AlCdCuTe3(010) surface in Cm, 8.7 Å film by SOGGA → conduction band minimum below the vacuum level 3.6 eV